r²SCAN+U+rVV10 run on Cs2VIBr5 (space group I4mm) finished: mean atomic volume = 34.4 Å^3/atom
r²SCAN run on ordered NiSe0.5S0.5 (space group P3m1) finished: mean atomic volume = 17.2 Å^3/atom